When S-site Sb (Sb_S) (next to 3 Nb) in NbMoS4 [P-6m2, #187] (2.78% Sb doping) is calculated with DFT (r2SCAN) (remark: doubtful: the average over energy may be far from the value at the Fermi level itself, and can even change the other way), the DOS near EF (about ±0.4 eV) is 0.331 states/eV per atom.

We ran DFT (r2SCAN) on Ag substituting for Cu in SnCuPF [P4/mmm] (12.5% Ag) and found that its DOS near EF (about ±0.4 eV) is 0.146 states/eV per atom.

We ran DFT-PBEsol on Co-site Ga (Ga_Co) in A15 V3Co (25% Ga doping) and found that its DOS near EF (about ±0.4 eV) is 1.132 states/eV per atom.

When Mn substituting for Ni (site 1 of 3) in FeNi6 [R-3m] (16.7% Mn) is calculated with DFT-PBE (remark: doubtful), the DOS near EF (about ±0.4 eV) is 1.482 states/eV per atom, the spin polarization P close to the Fermi level is -34.20 %, the total spin magnetic moment of the cell is 2.276 μ_B and the largest atomic spin magnetic moment is 1.819 μ_B.

When neutral interstitial C (C_i) in MoN [P6_3/mmc, #194] (32 atoms per supercell) is calculated with DFT-PBEsol, the DOS near EF (about ±0.4 eV) is 0.371 states/eV per atom.

We ran DFT-PBEsol on Ag-site Cd (Cd_Ag) (14-fold site) in SrAg4Sb2 [R-3m, #166] (25% Cd doping) and found that its DOS near EF (about ±0.4 eV) is 0.231 states/eV per atom.

We ran DFT (r2SCAN) on LaAu [Cmcm, #63] (with -0.5% equibiaxial strain applied parallel to (001)) and found that its DOS near EF (about ±0.4 eV) is 0.727 states/eV per atom.

When Ta-site Bi (Bi_Ta) in TaNb2C3 [Immm, #71] (biaxially strained by +2% in the (001) plane ({110} in cubic notation), substituted fraction 1/5) is calculated with DFT-PBE, the DOS near EF (about ±0.4 eV) is 0.303 states/eV per atom.